{"formula": "beta-Si3N4", "sg": "P63/m", "case": "Mn on Si's site", "xc": "r2SCAN with HSE06 band edges", "remark": "less sure for a partly filled d or f shell; the host's gap may be too narrow; this method missed its lab check", "trap level Et − Ev (0/+) [eV]": 1.16, "trap depth Ec − Et (0/+) [eV]": 4.61, "trap level Et − Ev (-/0) [eV]": 2.05, "trap depth Ec − Et (-/0) [eV]": 3.72, "trap level Et − Ev (2-/-) [eV]": 3.29, "trap depth Ec − Et (2-/-) [eV]": 2.48}
{"formula": "atomic H adsorbed on Si-terminated CoSi2(111) precovered with 2.0 Co(Cp) per nm²", "case": "1.49 nm² cell", "xc": "RPBE//rev-vdW-DF2", "remark": "the same calculation in rev-vdW-DF2 missed its lab check on clean surfaces; the clean surface's cell may differ in width", "adsorption energy relative to that on the clean surface (positive = destabilized) [eV]": 0.14}
{"formula": "wurtzite AlN with Zn on 16.7% of the cation sites and Zr on 16.7% of the cation sites", "case": "(0001) film at -1% biaxial strain, one quasi-random Al32Zn8Zr8N48 cell", "xc": "DFT-LDA", "remark": "not checked against measurements", "longitudinal acoustic velocity along c (open circuit) [km/s]": 8.44}
{"formula": "Cu(100) with 25% of its top-layer atoms replaced by Zr", "xc": "DFT (PBEsol)", "remark": "the added element's arrangement is assumed", "electron work function [eV]": 3.70}
{"formula": "bare Ta(110)", "case": "ordered monolayer of the phosphonic acid C10H6F17O3P (R-PO(OH)2 → RPO3H* + ½ H2, R = 1H,1H,2H,2H-perfluorodecyl), 3.26 molecules per nm², 1 per cell", "xc": "BEEF-vdW on rev-vdW-DF2 geometries", "remark": "not checked against measurements", "energy change per molecule on reaction of the gas with the uncoated surface (negative if energy is released) [eV]": -3.29, "bare-surface work function Φ0 [eV]": 4.99}
{"formula": "bare W(110)", "case": "Cl atom (in Cl3Hf; bonded to Hf) of the adsorbed product of the step HfCl4 → HfCl3* + Cl*, coverage 0.88 per nm²", "xc": "PBEsol ΔSCF on r2SCAN+rVV10 geometries", "remark": "not checked against measurements; the product may have lower forms; a charge-transfer final state, so the main line may lie higher", "ΔEB(Cl 2p3/2) relative to Hf-bonded Cl in HfCl4 gas with the surface's pre-adsorption work function added [eV]": -2.41}
{"formula": "(001)Si/Si4O5N2 structure", "case": "O atom (bonded to 2 Si at 1.68 Å with an angle of 145°; 3.7 Å from the defect's centre; 2.7 Å into the amorphous Si4O5N2 from the interface) at interstitial H (charge +1; 4.9 Å into the amorphous Si4O5N2 from the interface) in a stack", "xc": "r2SCAN ΔSCF on HSE06 geometries", "remark": "atoms' shifts narrowly missed their lab check; one small model of the interface", "O 1s binding energy shift with respect to the same atom without the defect [eV]": 0.46}
{"formula": "reaction HfH3(SH)(g) + e⁻ → HfH2(SH)⁻(g, rearranged) + H(g)", "xc": "ωB97M-V//ωB97X-D3(BJ)", "remark": "not checked against measurements", "thermochemical reaction threshold ΔE(0 K) [eV]": -0.01}
{"formula": "one H substituting for O in amorphous InGaZnO4", "case": "mean of the values at the individual sites", "xc": "HSE06 + transition-state theory with r2SCAN prefactors", "remark": "a learned potential made the glass; not checked against measurements; in r2SCAN it would probably ionise first at some sites", "log10 of the hop rate (s⁻¹) for the lowest-barrier jump of metal-bound H to form a hydroxyl, charge state +1, 100 °C": -3.5, "log10 of the hop rate (s⁻¹) for the lowest-barrier jump of metal-bound H to form a hydroxyl, charge state +1, 250 °C": 1.2, "log10 of the hop rate (s⁻¹) for the lowest-barrier jump of metal-bound H to form a hydroxyl, charge state +1, 400 °C": 3.9}
{"formula": "gaseous WI5", "case": "name: tungsten pentaiodide", "xc": "r2SCAN-D4//ωB97X-D3(BJ)", "remark": "not checked against measurements; probably a little low, as the bonds to iodine come out too short", "vertical electron affinity [eV]": 2.94, "vertical electron detachment energy of the anion [eV]": 3.21}
{"formula": "a free-standing (110) film of 6 cation layers cut from tetragonal (P42/nmc) HfO2", "case": "indexed on a 3.6 × 3.6 × 5.2 Å cell, with 1 × (O replaced by NH) on each face per 26 Å² cell", "xc": "PBEsol on r2SCAN+rVV10 geometries", "remark": "not checked against measurements; the film left that phase as it relaxed, and what it became depends on the search", "slab excess energy over the bulk crystal and isolated NH3 and H2O at 0 K, divided by the combined area of both faces [J m-2]": 1.998, "E_rel w.r.t. bulk monoclinic P21/c, NH3(g) and H2O(g) at 0 K [meV per cation]": 675.2}
{"formula": "electron-impact fragmentation of MoO2Cl2(OH2) gas into the anion MoO2Cl2⁻ and the cation H2O⁺", "xc": "B2GP-PLYP-D3(BJ)//ωB97X-D3(BJ)", "remark": "not checked against measurements", "thermochemical reaction threshold ΔE(0 K) [eV]": 10.46}
{"formula": "reaction RuO(chd)* → Ru(chd)* + O* on Ru(0001)", "case": "chd: 1,3-cyclohexadiene", "xc": "RPBE//rev-vdW-DF2", "remark": "this method puts whole depositions too far uphill", "surface reaction energy ΔE, each adsorbate in its own cell [eV]": -0.66}
{"formula": "reactant-complex minimum on the gas-phase potential energy surface for the oxidative addition Co(CO)2(NO) + SiH2Cl2 → CoH(SiHCl2)(CO)2(NO)", "case": "multiplicity: singlet", "xc": "PW6B95-D3(BJ)//ωB97X-D3(BJ)", "remark": "not checked against measurements; spin-contaminated", "relative enthalpy at 298 K (vs. separated reactants) [kJ/mol]": -40.9}
{"formula": "an isolated pair of neutral Mg and Hf atoms", "case": "lowest electronic state found", "xc": "scalar-relativistic r2SCAN", "energy difference ΔE between the second-lowest and lowest electronic configurations found at a separation of 2.2 Å [eV]": 0.11, "energy difference ΔE between the second-lowest and lowest electronic configurations found at a separation of 2.4 Å [eV]": 0.03, "energy difference ΔE between the second-lowest and lowest electronic configurations found at a separation of 2.6 Å [eV]": 0.13, "energy difference ΔE between the second-lowest and lowest electronic configurations found at a separation of 2.8 Å [eV]": 0.23}
{"formula": "wurtzite GaN", "sg": "P63mc", "case": "Li on Ga's site, charge -1, spin 1/2, about C3v symmetry, nucleus: Ga with 4 N at 1.93 to 1.96 Å, 1.94 Å from the atom with the most spin, mean of 3 alike", "xc": "r2SCAN on HSE06 geometries", "e²qQ/h for ⁶⁹Ga [MHz]": 14.7, "net spin within the atom's Voronoi cell [electrons]": -0.007}
{"formula": "two-atom system of uncharged Mg and Cl in free space", "case": "lowest state found, E(AB) − E(A) − E(B)", "xc": "scalar-relativistic ωB97M-V", "remark": "not checked against measurements", "interaction energy at a separation of 0.4 Å [eV]": 996.9, "interaction energy at a separation of 0.45 Å [eV]": 755.2, "interaction energy at a separation of 0.5 Å [eV]": 558.8, "interaction energy at a separation of 0.6 Å [eV]": 315.3, "interaction energy at a separation of 0.7 Å [eV]": 189.7, "interaction energy at a separation of 0.8 Å [eV]": 121.3}
{"formula": "isolated Mo adatom on a pseudomorphic Ru monolayer on Rh(111)", "xc": "DFT (PBEsol)", "remark": "the added element's arrangement is assumed", "nearest-neighbour distance to Ru at the saddle point for the most facile hop [Å]": 2.24, "height above the topmost atom of the clean surface at the saddle point of the lowest-barrier hop [Å]": 1.70, "QTAIM (Bader) charge at the saddle point of the lowest-barrier hop [e]": 0.50, "adatom spin moment magnitude (Hirshfeld) at the lowest-barrier hopping saddle point [Bohr magnetons]": 0.00}
{"formula": "elementary step *Si3H8 → *SiH3SiH2SiH2 + *H on the Si/Ti-terminated (131) facet of TiSi2 (C54 structure, a < b < c)", "xc": "harmonic transition-state theory on RPBE//rev-vdW-DF2", "remark": "it probably has a faster way to split", "log10 of the forward rate constant in s⁻¹ at 200 °C": 13.0, "log10 of the forward rate constant in s⁻¹ at 300 °C": 13.1, "log10 of the forward rate constant in s⁻¹ at 400 °C": 13.1, "log10 of the reactive uptake coefficient per gas-surface collision at T = 300 °C": -0.7}
{"formula": "bare TiN(100)", "case": "reaction [CH3O]* + Ru(PhEt)(Et-chd) → [CH3O]Ru(PhEt)* + Et-chd (Ru(PhEt)(Et-chd) = (1-ethyl-1,4-cyclohexadiene)(ethylbenzene)ruthenium) at a full inhibitor layer of trimethoxy(propyl)silane (bound by Si(nPr)(OMe)3 → SiC5H13O2* + CH3O*; 1.7 per nm²), 1.78 nm² cell, gas at 10 Pa", "xc": "transition-state theory on optB88-vdW//r2SCAN+rVV10", "remark": "not checked against measurements; a spectator ligand has slipped on or left its metal; from a constrained structure, not a true saddle; its electronic state is in doubt; the separated products may be too high; with estimated vibrations", "log10 of the net turnover frequency in s⁻¹ at 150 °C, neglecting competing reactions": -20.1, "log10 of the net turnover frequency in s⁻¹ at 250 °C, neglecting competing reactions": -16.5, "log10 of the net turnover frequency in s⁻¹ at 350 °C, neglecting competing reactions": -14.1}
{"formula": "Al substituting for Si at the coincidence interface of C54 TiSi2(001) with Si-terminated 3C-SiC(111)", "case": "solute density one per 0.59 nm², 3:7 coincidence cell, 10.7° rotation, SiC strained by 1.6% and 1%, cell setting with a shortest and c longest", "xc": "r2SCAN meta-GGA", "remark": "not checked against measurements; an idealized interface, with no sites tried inside the SiC", "segregation energy at the most stable site, relative to a substitutional site in bulk TiSi2 (negative = favorable segregation) [eV]": -0.84}
{"formula": "dissociation of SiHN(C(CH3)(NCH(CH3)2))(CH(CH3)2)* into SiN(C(CH3)(NCH(CH3)2))(CH(CH3)2)* and H* on Ni-terminated δ-Ni2Si(100) (b < a < c setting)", "xc": "optB88-vdW//rev-vdW-DF2", "remark": "not checked against measurements; the surface itself rearranges", "surface reaction energy ΔE, each adsorbate in its own cell [eV]": -0.18}
{"formula": "amorphous Al2O3 (7.2 OH/nm²) after the reaction Mo(C6H6)2 → Mo(C6H6)* + C6H6", "case": "reaction Mo(C6H6)* + H2 → Mo(H2)* + C6H6 (with the co-reactant's H-H bond parted), 10 Pa gas pressure, 1.11 nm² cell", "xc": "transition-state theory on rev-vdW-DF2//r2SCAN+rVV10", "remark": "not checked against measurements; an upper limit; its electronic state is in doubt; one patch of a glass that a learned potential made; the adsorbed product is no minimum; the precursor's own reaction is doubtful; the slab has a lower form", "Arrhenius activation energy for desorption of the gaseous product at 250 °C [eV]": 0.53, "log10 of the desorption rate constant of the gaseous product in s⁻¹ at 250 °C": 10.3}
{"formula": "the gas-phase reaction Al(CH3CH(CH2)CH3)Cl2 → Al(CH3)Cl2 + CH3CHCH2", "xc": "optB88-vdW//PBE0-D3(BJ)", "remark": "the same calculation in ωB97M-V missed its lab check on main-group barriers", "enthalpy of activation at 298 K for a single step [kJ/mol]": 130.7}